Relaxed structures from a DFT study of a Ga vacancy near the interface of SiO2 on GaN(1-100)

They can include metastable forms and reference structures, such as a clean host or a free molecule. Learned potentials proposed many of the starting structures, and made any amorphous part.

A periodic cell (Ga79H4N80O70Si35, net moment 1 μB), relaxed in r2SCAN:
268
Lattice="12.7344 0 0 0 10.3688 0 -0.7418 0.9081 25.2844" pbc="T T T"
N 10.902 5.361 0.36
Ga 1.392 8.027 0.613
N 10.725 9.626 0.562
N 1.481 9.982 0.643
N 7.737 4.506 0.664
N 1.399 4.687 0.709
N 4.553 4.779 0.651
Ga 7.725 2.577 0.817
Ga 4.569 2.828 0.825
Ga 7.661 7.927 0.807
Ga 4.525 8.005 0.832
N 4.616 9.96 0.833
N 7.663 9.891 0.911
Ga 1.266 2.723 0.995
Ga 10.882 7.688 0.961
Ga 12.447 0.221 1.471
Ga 9.339 5.301 1.534
Ga 12.512 5.407 1.456
Ga 2.953 5.426 1.622
N 12.609 7.358 1.645
Ga 9.354 0.094 1.659
Ga 2.989 0.225 1.734
N 3.018 2.163 1.74
Ga 6.161 5.342 1.661
N 6.091 7.282 1.75
N 2.901 7.371 1.691
Ga 6.138 0.212 1.849
O 9.226 1.992 1.814
N 6.144 2.15 1.805
N 9.21 7.243 1.773
Ga 12.627 2.773 3.246
N 12.508 4.767 3.335
N 9.357 4.687 3.393
N 12.546 9.909 3.404
Ga 3.005 2.8 3.545
Ga 9.386 2.752 3.527
N 6.165 4.738 3.499
N 2.983 4.758 3.458
Ga 2.942 7.974 3.525
Ga 12.561 7.972 3.482
N 2.984 9.924 3.533
N 9.366 9.901 3.508
Ga 6.187 2.792 3.592
Ga 6.142 7.943 3.569
Ga 9.318 7.947 3.558
N 6.159 9.895 3.621
N 11.03 2.148 4.313
Ga 1.355 5.377 4.347
Ga 10.956 5.364 4.329
Ga 1.363 0.211 4.385
Ga 10.991 0.191 4.358
N 1.391 2.159 4.404
Ga 4.558 5.393 4.414
Ga 7.782 5.366 4.386
N 1.372 7.326 4.449
N 10.954 7.321 4.403
Ga 4.555 0.201 4.478
Ga 7.785 0.186 4.451
N 7.796 2.138 4.461
N 4.587 2.153 4.473
N 4.532 7.335 4.46
N 7.741 7.311 4.474
Ga 1.376 2.799 6.221
Ga 10.976 2.791 6.178
N 7.773 4.747 6.233
N 10.946 4.746 6.186
N 1.372 4.753 6.201
Ga 10.964 7.978 6.241
N 1.382 9.936 6.231
N 10.959 9.934 6.214
Ga 4.577 2.804 6.284
Ga 7.782 2.795 6.276
N 4.572 4.756 6.252
Ga 1.383 7.984 6.272
Ga 4.547 7.981 6.292
Ga 7.755 7.972 6.294
N 4.559 9.93 6.294
N 7.77 9.923 6.279
N -0.208 2.159 7.146
Ga -0.21 5.394 7.141
Ga 2.959 5.399 7.143
Ga 9.371 5.386 7.146
N 2.969 2.165 7.153
N 6.184 2.162 7.178
N 9.39 2.163 7.158
Ga 6.176 5.394 7.157
N -0.195 7.346 7.213
N 2.959 7.35 7.226
N 6.148 7.343 7.195
N 9.376 7.339 7.167
Ga -0.199 10.573 7.153
Ga 2.958 10.581 7.171
Ga 6.165 10.575 7.17
Ga 9.378 10.576 7.15
Ga -0.219 2.813 8.969
Ga 2.97 2.814 8.969
Ga 6.178 2.818 8.999
Ga 9.361 2.811 9.002
N -0.212 4.769 8.988
N 2.961 4.771 8.978
N 6.178 4.77 8.999
N 9.363 4.76 8.992
Ga 6.147 7.994 9.024
Ga 9.38 7.994 8.991
N -0.198 9.942 8.99
N 2.966 9.948 9.002
N 6.155 9.942 8.995
N 9.362 9.95 8.987
Ga -0.173 7.995 9.06
Ga 2.963 8.004 9.071
N 1.373 2.16 9.857
N 4.575 2.167 9.87
N 7.76 2.194 9.948
N 10.942 2.181 9.935
Ga 1.376 5.436 9.908
Ga 4.563 5.423 9.878
Ga 7.779 5.387 9.93
Ga 10.94 5.394 9.942
N 7.774 7.34 9.869
Ga 1.385 10.565 9.933
Ga 4.56 10.577 9.913
Ga 7.75 10.607 9.874
Ga 10.953 10.591 9.904
N 10.961 7.348 9.954
N 4.555 7.373 9.997
N 1.406 7.381 10.087
Ga 1.379 2.862 11.631
Ga 7.781 8.027 11.648
Ga 4.554 2.839 11.662
N 1.368 4.824 11.722
N 4.562 4.796 11.684
N 10.954 9.944 11.721
N 4.539 9.951 11.736
N 7.73 9.972 11.677
Ga 7.723 2.824 11.809
Ga 10.944 2.839 11.768
N 7.792 4.766 11.794
N 10.915 4.786 11.794
Ga 10.967 7.997 11.769
N 1.391 9.923 11.758
Ga 4.581 8.017 11.855
Ga 1.419 8.005 12.015
N 2.951 2.221 12.518
N -0.164 2.141 12.608
N 9.344 2.14 12.642
Ga 6.152 5.376 12.645
N 6.26 7.331 12.621
N 9.331 7.419 12.649
Ga 9.335 10.575 12.593
N 6.095 2.139 12.718
Ga -0.209 5.364 12.748
Ga 2.989 5.409 12.669
Ga -0.197 10.543 12.682
Ga 6.143 10.543 12.667
Ga 2.964 10.609 12.718
Ga 9.351 5.44 12.786
N -0.234 7.32 12.909
N 3.11 7.372 13.121
H 9.377 2.414 13.626
Si 0.03 2.756 14.237
Si 2.887 2.854 14.162
O 2.874 4.442 14.17
O 5.966 4.419 14.178
O 6.116 9.543 14.197
O 9.179 9.769 14.193
H 2.878 10.277 14.194
Si 5.747 2.844 14.315
O -0.183 4.339 14.252
Si 6.389 7.969 14.265
Si 9.234 8.174 14.258
O -0.229 9.628 14.265
Si 12.163 8.085 14.508
O 9.492 5.062 14.562
O 1.499 2.281 14.774
O 4.27 2.344 14.816
Si 3.643 7.512 14.899
O 7.846 7.596 14.898
O 10.623 7.75 14.945
O 11.617 1.951 15.05
O 5.219 7.102 14.969
O 6.678 2.192 15.426
O 3.695 8.952 15.7
O 0.203 7.422 15.753
O 2.858 6.485 15.862
Si 9.367 4.786 16.137
O 7.888 4.246 16.477
Si 11.374 2.375 16.586
O 10.394 3.628 16.607
Si 7.277 2.803 16.787
O 8.324 1.641 17.092
O 0.071 2.794 17.193
O 9.618 5.974 17.203
Si 3.906 9.222 17.302
Si 0.134 7.653 17.366
O 10.811 1.156 17.487
Si 2.797 6.472 17.491
O 0.466 9.223 17.569
O 2.83 10.376 17.688
O 6.302 3.014 18.04
O 1.252 6.631 17.953
O 3.614 7.779 17.995
O 5.303 9.67 18.019
O 11.489 7.41 18.146
Si 9.369 1.262 18.217
O 3.475 5.169 18.158
Si 1.462 10.07 18.503
Si 10.11 6.684 18.556
Si 0.454 2.596 18.747
O 8.937 10.234 18.813
O 0.789 1.049 19.049
O 1.705 3.506 19.035
O 8.929 7.684 19.017
O 9.4 2.458 19.324
Si 3.136 4.094 19.328
O 4.193 2.891 19.421
Si 5.775 2.623 19.504
Si 5.632 9.913 19.616
O 11.981 3.149 19.658
O 1.841 9.106 19.726
O 6.068 1.082 19.829
Si 8.544 9.034 19.788
O 10.403 5.795 19.899
O 6.943 9.049 20.078
Si 10.638 2.624 20.365
O 4.316 9.646 20.547
O 6.468 3.473 20.701
O 10.987 1.096 20.77
O 3.076 4.763 20.785
Si 2.923 8.858 20.883
O 3.337 7.318 20.982
O 9.502 9.225 21.105
O 8.151 5.449 21.174
Si 9.768 5.306 21.309
O 5.452 5.819 21.294
O 10.193 3.731 21.472
Si 6.705 4.817 21.554
Si 3.846 5.926 21.559
Si 10.785 10.106 21.601
O -0.636 9.15 21.695
O 2.067 9.233 22.202
O 10.31 6.149 22.642
Si 0.566 9.387 22.8
O 3.395 5.77 23.119
O 10.473 10.718 23.066
O 6.747 4.598 23.174
O 0.29 10.957 23.18
O 8.039 10.49 23.768
O 2.599 1.007 23.882
O 8.152 6.675 23.861
O 5.4 11.012 23.881
Si 9.743 6.789 24.042
O 5.565 6.708 24.125
O 0.386 8.479 24.131
Si 6.873 5.804 24.242
O 9.914 8.473 24.221
Si 9.554 10.143 24.204
N 10.825 3.746 24.284
Si 1.065 1.332 24.366
N 10.157 2.893 24.43
Si 3.979 6.561 24.393
Si 6.875 0.964 24.524
Si 4.037 1.286 24.526
O 3.438 8.052 24.543
O 7.252 2.511 24.6
O 0.703 2.87 24.601
O 4.223 2.875 24.576
H 6.879 8.53 24.612
H 0.709 5.78 24.99

A periodic cell (Ga79H4N80O70Si35, net moment 1 μB), relaxed in r2SCAN:
268
Lattice="12.7344 0 0 0 10.3688 0 -0.7418 0.9081 25.2844" pbc="T T T"
N 10.899 5.364 0.363
N 10.717 9.646 0.549
Ga 1.389 8.031 0.611
N 1.478 9.986 0.641
N 7.736 4.509 0.666
N 1.392 4.686 0.711
N 4.55 4.779 0.651
Ga 7.718 2.58 0.822
Ga 4.564 2.829 0.826
Ga 7.656 7.926 0.808
Ga 4.521 8.004 0.83
N 4.611 9.96 0.832
N 7.657 9.887 0.911
Ga 1.252 2.722 0.996
Ga 10.879 7.702 0.959
Ga 12.45 0.231 1.475
Ga 9.338 5.306 1.536
Ga 12.507 5.411 1.458
Ga 2.948 5.426 1.621
N 12.604 7.365 1.643
Ga 9.345 0.094 1.659
Ga 2.986 0.228 1.733
N 3.012 2.164 1.738
Ga 6.157 5.342 1.662
N 2.896 7.371 1.689
Ga 6.133 0.212 1.848
O 9.222 1.993 1.812
N 6.138 2.15 1.808
N 9.21 7.25 1.773
N 6.087 7.282 1.75
Ga 12.629 2.776 3.247
N 12.506 4.771 3.336
N 9.355 4.69 3.394
N 12.545 9.912 3.405
Ga 3.002 2.8 3.543
Ga 9.385 2.754 3.526
N 6.163 4.739 3.499
N 2.981 4.759 3.458
Ga 2.94 7.975 3.523
Ga 12.559 7.975 3.482
N 2.981 9.925 3.532
N 9.364 9.903 3.508
Ga 6.183 2.793 3.594
Ga 6.139 7.944 3.569
Ga 9.316 7.95 3.559
N 6.156 9.896 3.621
N 11.029 2.151 4.313
Ga 1.353 5.379 4.347
Ga 10.954 5.367 4.33
Ga 1.362 0.213 4.386
Ga 10.989 0.194 4.358
N 1.391 2.16 4.408
Ga 4.555 5.394 4.414
Ga 7.78 5.367 4.387
N 1.37 7.328 4.449
N 10.952 7.323 4.403
Ga 4.552 0.202 4.478
Ga 7.783 0.188 4.451
N 7.795 2.14 4.46
N 4.584 2.154 4.473
N 4.529 7.337 4.459
N 7.738 7.312 4.474
Ga 1.375 2.8 6.222
Ga 10.975 2.793 6.178
N 7.772 4.748 6.234
N 10.945 4.748 6.187
N 1.371 4.755 6.202
Ga 10.963 7.98 6.241
N 1.381 9.937 6.231
N 10.957 9.936 6.213
Ga 4.575 2.805 6.284
Ga 7.781 2.796 6.276
N 4.57 4.757 6.252
Ga 1.381 7.985 6.272
Ga 4.546 7.982 6.292
Ga 7.754 7.974 6.294
N 4.558 9.931 6.294
N 7.769 9.925 6.279
N -0.209 2.16 7.146
Ga 2.958 5.4 7.143
Ga 9.37 5.388 7.146
Ga 12.523 5.396 7.141
N 2.968 2.166 7.155
N 6.183 2.163 7.178
N 9.389 2.165 7.158
Ga 6.175 5.396 7.157
N -0.196 7.348 7.213
N 6.146 7.345 7.195
N 9.374 7.341 7.167
N 2.957 7.351 7.226
Ga -0.2 10.575 7.153
Ga 2.957 10.582 7.172
Ga 6.164 10.576 7.17
Ga 9.377 10.578 7.15
Ga -0.22 2.814 8.969
Ga 2.97 2.815 8.97
Ga 6.178 2.819 8.999
Ga 9.36 2.812 9.002
N -0.213 4.77 8.988
N 2.961 4.772 8.978
N 6.177 4.771 9
N 9.362 4.762 8.992
Ga 6.147 7.995 9.024
Ga 9.379 7.995 8.991
N -0.199 9.943 8.99
N 2.965 9.949 9.002
N 6.155 9.944 8.995
N 9.361 9.951 8.987
Ga -0.173 7.996 9.059
Ga 2.962 8.005 9.071
N 1.373 2.161 9.857
N 4.575 2.168 9.87
N 7.759 2.195 9.948
N 10.942 2.182 9.935
Ga 1.376 5.437 9.909
Ga 4.562 5.424 9.878
Ga 7.778 5.388 9.931
Ga 10.939 5.395 9.942
N 7.774 7.341 9.869
Ga 1.384 10.566 9.933
Ga 4.559 10.578 9.913
Ga 7.75 10.608 9.874
Ga 10.953 10.592 9.904
N 10.961 7.348 9.954
N 4.555 7.374 9.997
N 1.405 7.381 10.087
Ga 1.379 2.862 11.631
Ga 7.782 8.028 11.648
Ga 4.554 2.839 11.662
N 1.368 4.825 11.722
N 4.562 4.796 11.684
N 10.954 9.944 11.721
N 4.54 9.951 11.736
N 7.73 9.973 11.677
Ga 7.723 2.825 11.809
Ga 10.944 2.839 11.768
N 7.792 4.767 11.795
N 10.916 4.786 11.794
Ga 10.967 7.997 11.769
N 1.392 9.924 11.758
Ga 4.582 8.018 11.855
Ga 1.419 8.005 12.015
N 2.951 2.221 12.517
N -0.163 2.141 12.606
N 9.345 2.14 12.642
Ga 6.153 5.378 12.645
N 6.26 7.332 12.621
N 9.332 7.42 12.649
Ga 9.335 10.576 12.593
N 6.095 2.139 12.719
Ga -0.209 5.364 12.748
Ga 2.989 5.409 12.668
Ga -0.197 10.543 12.682
Ga 6.143 10.544 12.667
Ga 2.964 10.609 12.718
Ga 9.352 5.441 12.787
N -0.234 7.319 12.909
N 3.11 7.372 13.12
H 9.378 2.415 13.626
Si 0.031 2.755 14.235
Si 2.887 2.854 14.161
O 2.874 4.442 14.17
O 5.966 4.42 14.178
O 6.117 9.544 14.197
O 9.179 9.77 14.193
H 2.879 10.276 14.194
Si 5.747 2.846 14.315
O -0.183 4.338 14.252
Si 6.39 7.97 14.265
Si 9.235 8.175 14.258
O -0.226 9.627 14.265
Si 12.164 8.084 14.507
O 9.497 5.064 14.564
O 1.499 2.28 14.772
O 4.27 2.344 14.816
Si 3.644 7.513 14.897
O 7.847 7.597 14.898
O 10.624 7.751 14.946
O 11.617 1.946 15.045
O 5.22 7.103 14.969
O 6.679 2.195 15.428
O 3.696 8.952 15.701
O 0.204 7.417 15.75
O 2.86 6.484 15.859
Si 9.374 4.784 16.138
O 7.893 4.248 16.476
Si 11.376 2.367 16.583
O 10.399 3.622 16.604
Si 7.279 2.807 16.788
O 8.324 1.644 17.095
O 0.075 2.78 17.188
O 9.629 5.967 17.208
Si 3.911 9.219 17.302
Si 0.14 7.647 17.363
O 10.81 1.148 17.482
Si 2.802 6.468 17.488
O 0.48 9.215 17.564
O 2.839 10.374 17.694
O 1.256 6.622 17.95
O 6.303 3.021 18.04
O 3.617 7.775 17.993
O 5.311 9.663 18.017
O 11.495 7.413 18.145
Si 9.371 1.264 18.217
O 3.483 5.166 18.153
Si 1.47 10.061 18.505
Si 10.116 6.689 18.558
Si 0.465 2.584 18.741
O 8.933 10.241 18.82
O 0.791 1.037 19.049
O 1.726 3.484 19.015
O 8.931 7.689 19.005
O 9.414 2.464 19.319
Si 3.143 4.097 19.327
O 4.212 2.908 19.45
Si 5.791 2.625 19.509
Si 5.637 9.913 19.613
O 11.999 3.145 19.656
O 1.848 9.096 19.727
O 6.079 1.08 19.821
Si 8.545 9.033 19.787
O 10.411 5.813 19.91
O 6.944 9.045 20.08
Si 10.653 2.624 20.36
O 4.319 9.658 20.544
O 6.503 3.46 20.706
O 10.991 1.094 20.766
O 3.051 4.782 20.776
Si 2.931 8.862 20.887
O 3.365 7.329 20.996
O 9.508 9.217 21.1
O 8.162 5.449 21.184
Si 9.779 5.307 21.314
O 5.451 5.791 21.29
O 10.217 3.736 21.462
Si 6.717 4.808 21.558
Si 3.847 5.922 21.559
Si 10.789 10.103 21.596
O -0.631 9.148 21.691
O 2.071 9.239 22.202
O 10.321 6.127 22.663
Si 0.568 9.39 22.798
O 3.395 5.763 23.119
O 10.472 10.709 23.061
O 6.754 4.595 23.178
O 0.287 10.959 23.177
O 8.03 10.492 23.762
O 2.593 1.015 23.881
O 8.15 6.678 23.859
O 5.392 11.01 23.88
Si 9.741 6.788 24.049
N 9.973 2.99 24.103
O 5.563 6.704 24.12
O 0.388 8.481 24.129
Si 6.873 5.805 24.243
O 9.908 8.475 24.223
Si 9.545 10.143 24.195
Si 1.057 1.338 24.364
Si 3.977 6.558 24.392
Si 6.865 0.962 24.524
Si 4.031 1.288 24.525
O 3.438 8.05 24.541
O 7.236 2.508 24.609
O 0.688 2.875 24.597
O 4.221 2.877 24.577
H 6.876 8.528 24.613
N 10.702 3.541 24.703
H 0.703 5.781 24.992

A periodic cell (Ga79H4N80O70Si35, charge -1), relaxed in r2SCAN:
268
Lattice="12.7344 0 0 0 10.3688 0 -0.7418 0.9081 25.2844" pbc="T T T"
N 10.83 9.596 0.488
N 4.578 4.772 0.632
Ga 1.401 7.994 0.636
N 1.488 9.962 0.601
Ga 1.368 2.708 0.747
N 7.768 4.54 0.653
N 1.417 4.672 0.732
Ga 4.617 2.806 0.806
O 10.959 4.895 0.774
Ga 7.742 7.916 0.789
Ga 4.56 8.007 0.838
N 4.631 9.957 0.844
Ga 7.848 2.573 0.872
Ga 10.982 7.645 0.875
N 7.701 9.868 0.892
Ga 12.505 0.203 1.456
Ga 9.392 0.15 1.649
Ga 6.188 5.335 1.646
Ga 2.992 5.409 1.623
Ga 2.989 0.237 1.711
N 12.631 2.047 1.669
N 3.03 2.178 1.698
Ga 9.287 5.261 1.668
Ga 12.621 5.359 1.662
N 6.145 7.279 1.728
N 12.661 7.308 1.746
N 2.935 7.355 1.694
Ga 6.183 0.218 1.83
N 9.35 2.008 1.788
N 6.164 2.155 1.786
N 9.304 7.196 1.757
Ga 12.51 2.707 3.404
N 12.52 9.9 3.39
Ga 9.384 2.694 3.497
Ga 2.977 2.785 3.513
N 2.987 4.749 3.466
N 6.171 4.728 3.496
N 9.347 4.668 3.501
N 12.541 4.691 3.474
Ga 9.353 7.909 3.546
Ga 2.949 7.965 3.524
Ga 12.565 7.968 3.531
N 9.372 9.843 3.508
N 2.971 9.92 3.517
Ga 6.189 2.77 3.578
Ga 6.165 7.936 3.551
N 6.163 9.887 3.609
Ga 1.349 0.208 4.368
Ga 7.796 0.171 4.436
Ga 10.961 0.163 4.378
N 1.387 2.15 4.431
Ga 7.771 5.345 4.426
Ga 10.954 5.335 4.392
Ga 1.383 5.36 4.405
Ga 4.569 5.379 4.408
N 10.971 7.288 4.446
Ga 4.554 0.195 4.454
N 4.567 2.147 4.459
N 7.77 2.118 4.494
N 10.969 2.107 4.452
N 1.395 7.314 4.482
N 4.548 7.327 4.451
N 7.753 7.293 4.473
Ga 1.376 2.783 6.24
Ga 10.944 2.772 6.248
N 1.374 9.928 6.23
N 10.952 9.908 6.244
Ga 4.568 2.791 6.27
Ga 7.767 2.775 6.285
N 1.383 4.739 6.252
N 4.57 4.747 6.256
N 7.759 4.731 6.273
N 10.942 4.729 6.252
Ga 1.39 7.977 6.289
Ga 4.553 7.973 6.28
Ga 7.757 7.962 6.285
Ga 10.962 7.957 6.266
N 4.554 9.921 6.283
N 7.765 9.91 6.282
N -0.208 2.147 7.182
N 9.358 2.146 7.21
N 2.971 2.154 7.17
N 6.163 2.151 7.194
Ga -0.207 5.382 7.168
Ga 2.969 5.391 7.161
Ga 6.165 5.385 7.169
Ga 9.357 5.374 7.171
N -0.187 7.335 7.236
N 2.971 7.343 7.239
N 6.146 7.335 7.199
N 9.366 7.326 7.187
Ga -0.204 10.564 7.159
Ga 2.956 10.573 7.162
Ga 6.159 10.567 7.162
Ga 9.365 10.562 7.16
Ga -0.224 2.806 8.989
Ga 2.966 2.807 8.977
Ga 6.163 2.809 9.005
Ga 9.34 2.803 9.03
N -0.214 4.761 9.017
N 2.962 4.764 8.999
N 6.163 4.762 9.016
N 9.35 4.753 9.021
Ga 6.141 7.989 9.021
Ga 9.369 7.987 8.999
N -0.204 9.937 9.005
N 2.96 9.943 9.004
N 6.145 9.937 8.998
N 9.349 9.94 9.005
Ga -0.175 7.991 9.069
Ga 2.964 8 9.074
N 1.371 2.156 9.874
N 4.565 2.16 9.89
Ga 1.376 5.433 9.918
Ga 4.556 5.419 9.894
Ga 7.761 5.382 9.938
Ga 10.933 5.391 9.947
N 7.762 7.334 9.879
Ga 1.381 10.562 9.934
Ga 4.552 10.572 9.916
Ga 7.737 10.602 9.88
Ga 10.943 10.588 9.907
N 7.738 2.187 9.973
N 10.931 2.176 9.953
N 10.955 7.344 9.962
N 4.553 7.368 10.008
N 1.407 7.378 10.097
Ga 1.369 2.863 11.64
Ga 4.541 2.835 11.675
N 1.361 4.825 11.734
N 4.551 4.792 11.702
Ga 7.767 8.027 11.651
N 4.528 9.947 11.745
N 10.943 9.946 11.728
N 7.716 9.969 11.687
Ga 7.704 2.819 11.825
Ga 10.928 2.839 11.776
N 7.771 4.761 11.802
N 10.908 4.786 11.8
Ga 10.957 8.001 11.768
N 1.383 9.925 11.764
Ga 4.574 8.013 11.86
Ga 1.415 8.006 12.012
N 2.937 2.221 12.531
N -0.179 2.148 12.617
N 6.25 7.326 12.631
N 9.322 7.419 12.647
Ga 9.323 10.575 12.599
N 6.077 2.133 12.742
N 9.33 2.139 12.654
Ga -0.218 5.373 12.744
Ga 2.977 5.404 12.682
Ga 6.14 5.371 12.66
Ga 6.13 10.54 12.676
Ga -0.207 10.55 12.679
Ga 2.953 10.609 12.723
Ga 9.336 5.441 12.762
N -0.238 7.329 12.905
N 3.104 7.367 13.129
H 9.369 2.415 13.638
Si 0.009 2.775 14.24
Si 2.863 2.85 14.173
O 2.857 4.439 14.186
O 5.942 4.413 14.194
O 6.111 9.539 14.208
O 9.172 9.764 14.199
H 2.861 10.28 14.199
Si 5.719 2.839 14.334
O -0.178 4.362 14.255
Si 6.382 7.964 14.271
Si 9.229 8.169 14.256
O -0.247 9.644 14.267
O 9.457 5.015 14.521
Si 12.16 8.095 14.497
O 1.471 2.278 14.778
O 4.241 2.338 14.834
Si 3.638 7.506 14.899
O 7.842 7.589 14.898
O 10.624 7.744 14.932
O 11.559 2.019 15.049
O 5.215 7.097 14.98
O 6.635 2.187 15.458
O 0.214 7.443 15.739
O 3.691 8.953 15.685
O 2.854 6.487 15.873
Si 9.321 4.824 16.103
O 7.849 4.273 16.467
Si 11.359 2.467 16.587
O 10.389 3.733 16.651
Si 7.29 2.81 16.784
O 8.421 1.711 16.992
O 0.082 2.884 17.137
O 9.516 6.108 17.061
Si 3.889 9.241 17.284
Si 0.121 7.674 17.35
O 10.854 1.228 17.498
Si 2.784 6.493 17.503
O 0.428 9.248 17.561
O 2.806 10.394 17.638
O 1.237 6.66 17.954
O 3.591 7.808 17.991
O 5.279 9.686 18.013
O 6.38 2.954 18.089
O 11.463 7.398 18.092
Si 9.38 1.261 18.17
O 3.47 5.206 18.185
Si 10.061 6.69 18.455
Si 1.439 10.116 18.465
O 8.882 10.2 18.628
Si 0.438 2.666 18.697
O 0.801 1.122 18.972
O 1.656 3.599 19.047
O 8.957 7.693 19.061
O 4.138 2.834 19.251
Si 3.133 4.082 19.31
O 9.359 2.38 19.352
Si 5.711 2.585 19.5
O 11.929 3.208 19.559
Si 5.598 9.878 19.622
O 10.3 5.623 19.655
Si 8.545 9.088 19.731
O 1.809 9.173 19.703
O 5.975 1.054 19.88
O 6.946 9.057 20.036
Si 10.647 2.619 20.326
O 4.299 9.527 20.547
O 11.132 1.116 20.676
O 6.282 3.467 20.726
O 3.181 4.642 20.813
O 3.21 7.213 20.838
Si 2.869 8.781 20.84
O 8.078 5.356 21.028
O 9.482 9.419 21.013
Si 9.696 5.263 21.116
O 5.443 5.897 21.27
O 10.187 3.729 21.424
Si 6.636 4.819 21.528
Si 3.834 5.914 21.529
Si 10.793 10.206 21.595
O 12.018 9.133 21.73
O 2.011 9.072 22.174
O 10.236 6.297 22.272
Si 0.531 9.306 22.8
O 10.461 11.003 22.979
O 6.711 4.618 23.139
O 3.399 5.82 23.092
O 0.312 10.887 23.133
Si 9.701 7.068 23.606
O 9.792 8.697 23.63
O 8.17 6.629 23.734
O 8.056 10.629 23.739
O 2.639 11.204 23.845
O 5.406 10.977 23.885
O 5.587 6.723 24.119
Si 9.587 10.272 24.09
Si 6.897 5.809 24.224
O 0.372 8.439 24.155
Si 1.119 1.259 24.295
O 0.846 2.823 24.396
Si 4.003 6.575 24.384
Si 6.866 1.008 24.526
Si 4.037 1.238 24.515
O 4.125 2.833 24.537
O 3.458 8.062 24.547
O 7.122 2.568 24.581
H 7.035 8.502 24.595
H 0.621 5.93 25.057
N 10.502 6.917 25.103
